Rh(acac)(a) → Rh(CH3C(O)CHC(CH2)O)(a) + H(a) over Rh(100), acac: acetylacetonate; rev-vdW-DF2 (remark: this method missed its lab check); intrinsic activation energy of the surface step, from the adsorbed reactant: 0.30 eV
reaction Ru(tmm)(CO)3* → Ru(CH2C(CH)CH2)(CO)3* + H* on Ru(10-15) precovered with 11.8 H per nm², 1.69 nm² cell, tmm: trimethylenemethane; rev-vdW-DF2 (remark: this method missed its lab check on clean surfaces' barriers; a ligand is bound by another atom than usual); intrinsic activation energy of the surface step, from the adsorbed reactant: 1.07 eV
dissociation of adsorbed HCOOH into adsorbed HCOO and H on N(CH3)2-precovered Mo(110) (2.7 N(CH3)2 per nm²), 1.12 nm² cell; optB88-vdW//rev-vdW-DF2 (remark: the same calculation in rev-vdW-DF2 missed its lab check on clean surfaces' barriers); intrinsic activation energy of the surface step, from the adsorbed reactant: 0.44 eV; reverse activation barrier from the separately adsorbed products: 1.84 eV; ΔE_TS relative to the clean surface (gas-phase reference for both): -0.14 eV